First-principles data

rhombohedral KYTe$_2$(10$\bar{1}$7) (space group R$\bar{3}$m) by r2SCAN+rVV10 → surface energy γ 0.46 J m-2